Formula  Symmetry  Method  Average electron effective mass [m_0]
HfSnGeSiO8  P-1  DFT (PBEsol)  0.33
Rb<sub>3</sub>AgAu<sub>2</sub>C<sub>6</sub>N<sub>6</sub>  P-1, triclinic  revPBE  0.96